Simulation summary

Within r2SCAN, Ga substituting for Si (site 2 of 2) in SnSiGe2 [P-4m2] (1 in 6) is found to have a cell parameter a of 4.114 Å, a lattice parameter c of 17.69 Å, an avg. dopant–NN distance (4 neighbors) of 2.469 Å and a lattice volume change on a per-atom basis of 0.551 %. A (11-20) film of Sc4Pt2CuZn (about 9 Å thick ({110} on the underlying cubic axes)) was studied in WC, where its work function equals 3.05 eV. AuKSe [Cmcm] was studied in HSE06, where its calculated direct gap Eg,dir equals 2.973 eV. An ultrathin sheet of ReMoS₄ [Pm] (1 layer) was studied in r2SCAN+D3(BJ)-ATM, where its electron affinity equals 4.43 eV. SnMgP [R-3m] was studied in r2SCAN, where its electronic density of states near the Fermi level (within about 0.2 eV) equals 0.014 states/eV per atom. Within r2SCAN, a (100) slab of RhScLaSi₂ [I-4m2] (6.2 Å film) is found to have a work function of 3.61 eV. RhRuSrSi₂ [I-4m2] was studied in MGGAC, where its electronic density of states near the Fermi level (within about 0.2 eV) equals 0.416 states/eV per atom. Within r2SCAN, a (11-20) slab of Al₃Cu₂Rh [P-3m1] (6.3 Å film) is found to have a surface energy γ of 1.45 J/m^2. Within SevenNet-l3i5 (machine-learned potential), ordered Mg₀.₄Cd₀.₄Zn₀.₂S [Cm] is found to have a softest optical mode frequency at q = 0 (negative if unstable) of 46.96 1/cm. PtTaTiS₆ [P1] was studied in BEEF-vdW, where its calculated energy gap equals 0.00 eV. Within PBEsol, AlMoSr₂O₆ [Fm-3m] is found to have an electronic density of states near the Fermi level (within about 0.4 eV) of 0.363 states/eV per atom, a spin polarisation of the electronic states near the Fermi level of 47.15 % and a largest on-site spin moment of 0.526 μB. Within PBEsol, a (11-20) slab of Ti₂TaO₆ [P-31m] (5.0 Å film) is found to have a net spin moment of 0.11 Bohr magnetons per atom. A substitutional arsenic impurity at the oxygen site (4-fold site) in orthorhombic YLaO₃ [Pnma] (1 in 24) was studied in HSE06, where its ΔE_sub equals 7.30 eV. Neutral antisite titanium on the molybdenum sublattice in Mo₃NbTi₄C₄ [R3m] (24-atom cell) was studied in PBEsol, where its electronic density of states near the Fermi level (within about 0.4 eV) equals 0.783 states/eV per atom. Ni₅Pt₂Co₂ [C2/m] was studied in PET-OMat-S (machine-learned potential), where its formation energy from the elements equals -0.05 eV atom⁻¹. Within TM, an ultrathin sheet of Hf₃S₂SeTe₃ [Cm] (1 layer) is found to have an electronic density of states near the Fermi level (within about 0.2 eV) of 0.185 states/eV per atom.